formula; symmetry; case; method; volume [Å³ per atom]
GeSi2O6; C2; +2% uniaxial strain along [100]; GGA-PBE; 13.8